Computed values

When BaBi2B4O10 in P21/c is calculated with r2SCAN, the stiffness coefficient c46 is 0.7 GPa. We ran r2SCAN+rVV10 on AuSn₄Se₂S in P2/m and found that its L* (CIELAB colour) is 81, its color coordinate a* is 0.00, its color parameter b* is -1 and its C* is 1. When Sr₂AuGa₂ in C2/m is calculated with r2SCAN, the free-carrier plasma energy without interband screening is 2.90 eV, the lowest of the three principal unscreened plasma energies is 1.71 eV, the lowest bulk plasmon energy is 11.05 eV, the −Re(ε)/Im(ε) at a wavelength of 633 nm is 0.38, the solar energy absorption of an opaque layer is 41 % and the visible light transmission (VLT) through a 10 nm film is 36 %. When Ca2HgOsO6 in R3 is calculated with r2SCAN, the calculated electronic band gap is 0.26 eV. We ran r2SCAN on La₅Sn₃O in P6₃/mcm and found that its ε_2 at 0.5 eV excluding the intraband (Drude) term is 29, its ε_2 at 0.75 eV excluding the intraband (Drude) term is 25, its ε_2 at 1 eV excluding the intraband (Drude) term is 21, its ε_2 at 1.25 eV excluding the intraband (Drude) term is 17, its ε_2 at 1.5 eV excluding the intraband (Drude) term is 14 and its ε_2 at 2 eV excluding the intraband (Drude) term is 15. When Ra2AlCmO5 in P21/m is calculated with r2SCAN, the average Ra Bader charge is 1.59 e, the average Al Bader charge is 2.53 e, the average Bader charge of Cm is 2.05 e and the average O Bader charge is -1.55 e. We ran r2SCAN on Ti6PdBi in Pm-3 and found that its calculated band gap in the presence of spin-orbit coupling is 0.00 eV. When Ti₃Ni₅ in Ibam is calculated with r2SCAN, the Ti 3d electron count per atom (filled states) is 3.0, the centre of gravity of the occupied Ti 3d states with respect to the Fermi energy is -2.41 eV, the Ni 3d electron count per atom (filled states) is 8.8 and the centre of gravity of the occupied Ni 3d states with respect to the Fermi energy is -2.31 eV. We ran r2SCAN+rVV10 shifted to the HSE06 gap on C8H14CdO12 in P-1 and found that its lowest photon energy with direct absorption coefficient α_dir ≥ 1 μm⁻¹ is 4.85 eV, its calculated absorption onset energy minus bandgap is 0.31 eV, its lowest photon energy with direct absorption coefficient α_dir ≥ 10 μm⁻¹ is 5.16 eV, its linear absorption coefficient (direct transitions, 589 nm) is 0.00 per μm and its ideal solar cell efficiency η (thickness L = 0.5 μm, direct absorption) is 0.0 %. We ran r2SCAN+U+rVV10 shifted to the HSE06 gap on Li₂Mn₂Br₇ in C2/m and found that its n(589 nm) at 21° from the a axis is 0.94, its index of refraction at 15° to the b-axis for a wavelength of 589 nm is 1.35 and its refractive index n for 589 nm light polarised at 27° to the c axis is 1.69. When K3LaEr2S6 in C2/m is calculated with r2SCAN+rVV10, the hole effective mass along [010] is 0.76 m_0, the hole effective mass along the a axis is 0.76 m_0 and the hole effective mass perpendicular to the ab plane is 3.9 m_0. When Sr8AgBi5 in I-4 is calculated with r2SCAN+rVV10, the ΔE_f is -1.01 eV/atom.